Computed values

Crystal  Symmetry  Theory  Remark  Enthalpy of mixing ΔH$_{mix}$ from the Fm$\bar{3}$m end members InN and InAs [meV/atom]
cubic In$_{4}$As$_{3}$N  Pm$\bar{3}$m  TPSS  doubtful: it includes the strain energy of another functional's geometry  272.5